Calculated properties

rhombohedral Ag$_4$Sn$_2$Se$_5$ in R-3m, No. 166
functional: DFT-PBEsol
remark: without LO-TO splitting
highest phonon wavenumber at q = 0 (without LO–TO splitting): 196 cm-1